First-principles data

alpha-yttrium pyrosilicate (space group P-1, #2) by AMSET (on r2SCAN's bands) → electron mobility in the photodiode 19.1 cm²/Vs, hole mobility in the photodiode 0.6 cm²/Vs
α-lanthanum sesquisulfide by AMSET (on r2SCAN's bands) → electron mobility in the photodiode 46.5 cm²/Vs, hole mobility in the photodiode 14.0 cm²/Vs
barium copper zirconium sulfide (Ba2Cu2ZrS5) (space group C2/m, #12) by AMSET (on r2SCAN's bands) → electron mobility in the photodiode 18.9 cm²/Vs, hole mobility in the photodiode 15.6 cm²/Vs
cesium hexachloroniobate(V) (CsNbCl6) (space group C2/c, #15) by AMSET (on r2SCAN's bands) → electron mobility in the photodiode 0.6 cm²/Vs, hole mobility in the photodiode 0.3 cm²/Vs
Ba3Si4P6 (space group P21/m) by AMSET (on HSE06's bands) → electron mobility in the photodiode 29.6 cm²/Vs, hole mobility in the photodiode 24.0 cm²/Vs
Ca7SiN6 (space group Pbcn, #60) by AMSET (on r2SCAN's bands) → electron mobility in the photodiode 69.7 cm²/Vs, hole mobility in the photodiode 3.3 cm²/Vs
ZrSeS (space group P3m1, #156) by AMSET (on r2SCAN's bands) → electron mobility in the photodiode 28.5 cm²/Vs, hole mobility in the photodiode 46.8 cm²/Vs
theta-aluminum oxide by AMSET (on r2SCAN's bands) → electron mobility in the photodiode 234.7 cm²/Vs, hole mobility in the photodiode 12.6 cm²/Vs